formula	case	theory	remark	surface density of contacts between the film's Ga and the electrode's Rh [per nm²]	shortest Ga(film)–Rh(electrode) distance [Å]	average length of interfacial contacts between Ga atoms of the film and Rh atoms of the electrode [Å]
wurtzite-phase GaN(0001) layer between two rhodium (111) contacts held at the same potential	8 cation planes thick, fcc Rh strained to fit the film, abrupt single-domain model, at the interface that the polarization points toward	r²SCAN+rVV10	not checked against measurements	26.6	2.44	2.70